{"compound": "rhombohedral Be6KIBr12", "space_group": "No. 148", "method": "HSE06 hybrid DFT", "theoretical band-gap energy [eV]": 4.08}
{"compound": "cubic Ge12Si5", "space_group": "No. 227", "method": "HSE06 hybrid DFT", "E_f [eV per atom]": 0.04}
{"compound": "monoclinic Ta24ScAs16S16", "space_group": "No. 6", "method": "r2SCAN meta-GGA", "theoretical band-gap energy [eV]": 0.00}
{"compound": "orthorhombic LuLaSe3", "space_group": "No. 63", "method": "r²SCAN+rVV10", "E_f [eV per atom]": -2.25}
{"compound": "tetragonal MgBiSbO6", "space_group": "No. 102", "method": "r²SCAN+rVV10", "E_f [eV per atom]": -1.74}
{"compound": "monoclinic PaOI3(101) slab", "space_group": "No. 12", "method": "r²SCAN+rVV10", "specific surface energy [J m⁻²]": 0.14}
{"compound": "triclinic Sb2SBr4", "space_group": "No. 1", "method": "r²SCAN+rVV10", "theoretical band-gap energy [eV]": 2.23}
{"compound": "trigonal TaO2F (tantalum dioxyfluoride)", "space_group": "No. 152", "method": "r2SCAN meta-GGA", "crystal elongation from the Wulff construction": 1.14, "flatness of the Wulff construction": 1, "fractional area of the dominant set of symmetry-equivalent faces on the Wulff polyhedron [%]": 51, "Wulff-averaged surface energy [J m⁻²]": 0.97, "energy of formation for a particle 5 nanometres in size [eV per atom]": -3.165, "equilibrium morphology sphericity": 0.92}
{"compound": "Cu2MgSnSe4", "space_group": "I-4", "system": "interstitial H", "method": "the study of a defect (r²SCAN, against HSE06's band edges)", "formation energy of the defect with the Fermi level at mid-gap, under growth conditions that favour it [eV]": 1.48}
{"compound": "hexagonal Pt6Rh29Ta5", "space_group": "No. 187", "method": "DFT (PBEsol)", "ρ [g/cm3]": 14.87, "formation energy with respect to competing phases [meV per atom]": 57, "total density of states (TDOS) at E_F [per eV per atom]": 1.10}
{"compound": "cubic TaO (tantalum monoxide)", "space_group": "No. 221", "method": "DFT (PBEsol)", "bulk modulus B [GPa]": 284}
{"compound": "orthorhombic SnNaKS3(001) slab", "space_group": "No. 62", "method": "r2SCAN meta-GGA", "ionization energy [eV]": 3.41}
{"compound": "triclinic Ca3GeSi2O9", "space_group": "No. 2", "method": "r2SCAN meta-GGA", "E_f [eV per atom]": -3.02}
{"compound": "monoclinic Tc2Pb5O12", "space_group": "No. 15", "method": "r2SCAN meta-GGA", "magnetic moment [μ_B/atom]": 0.00}
{"compound": "tetragonal VBa3Se5", "space_group": "No. 140", "method": "r²SCAN+D4", "E_f [eV per atom]": -1.87}
{"compound": "orthorhombic W31N48(011) slab", "space_group": "No. 38", "method": "r2SCAN meta-GGA", "specific surface energy [J m⁻²]": 2.35}
{"compound": "LiPaO3", "space_group": "Cmcm", "method": "r2SCAN meta-GGA", "E_f [eV per atom]": -3.41}
{"compound": "LiHg2InTe4", "space_group": "I-42m", "method": "HSE06 hybrid DFT", "theoretical band-gap energy [eV]": 1.20}
{"compound": "rhombohedral NiBeO3", "space_group": "No. 148", "method": "r²SCAN+rVV10", "magnetic moment [μ_B/atom]": 0.00}
{"compound": "tetragonal Zn4CuBa4Cs2Ge4Si25", "space_group": "No. 82", "method": "r2SCAN meta-GGA", "E_f [eV per atom]": -0.20}
{"compound": "orthorhombic GaMo2B2(001) slab", "space_group": "No. 59", "method": "DFT (PBEsol)", "vacuum work function [eV]": 3.95}
{"compound": "orthorhombic AlGaMgO4(010) slab", "space_group": "No. 74", "method": "r2SCAN meta-GGA", "specific surface energy [J m⁻²]": 1.84}
{"compound": "triclinic AlZn8Cu15PbSi7Te32", "space_group": "No. 1", "method": "HSEsol", "E_f [eV per atom]": -0.28}
{"compound": "spinel magnesium chromite", "method": "r2SCAN meta-GGA", "G [GPa]": 75, "elastic modulus (E) [GPa]": 198}
{"compound": "orthorhombic Y2SiO4Te", "space_group": "No. 57", "method": "r²SCAN, harmonic", "lowest zone-center optical phonon frequency from r2SCAN (imaginary modes shown as negative) [cm⁻¹]": 49, "r2SCAN frequency of the highest-lying Γ phonon before the LO-TO correction [cm⁻¹]": 949, "lowest r2SCAN vibrational frequency among modes that double the unit cell (negative for an imaginary mode) [cm⁻¹]": 42, "softest unstable phonon frequency calculated with the r2SCAN functional (negative, or 0 if there is none) [cm⁻¹]": 0, "highest phonon frequency calculated with r2SCAN [cm⁻¹]": 980, "r²SCAN mean phonon frequency [cm⁻¹]": 360}
{"compound": "LiMgAsO4", "space_group": "Pnma", "method": "r²SCAN+U", "atomic volume [Å3/atom]": 10.8}
{"compound": "Ta4AsS", "space_group": "P4mm", "method": "r2SCAN meta-GGA", "atomic volume [Å3/atom]": 17.5}
{"compound": "hexagonal Os3WZrY(10-10) slab", "space_group": "No. 186", "method": "r2SCAN meta-GGA", "specific surface energy [J m⁻²]": 2.44}
{"compound": "monoclinic CoFeSi2", "space_group": "No. 11", "method": "r2SCAN meta-GGA", "E_f [eV per atom]": -0.29}
{"compound": "rhombohedral ScCaS2", "space_group": "No. 166", "system": "compare: mixture", "method": "DFT-LDA", "volume V calculated within the local density approximation (LDA) [Å3/atom]": 18.63, "E_form calculated within the LDA [eV per atom]": -2.179}
{"compound": "CaPbS2", "space_group": "I41/amd", "method": "r²SCAN+rVV10", "bulk modulus B [GPa]": 62}
{"compound": "hexagonal Lu2NaSe3", "space_group": "No. 194", "method": "r2SCAN meta-GGA", "bulk modulus B [GPa]": 54}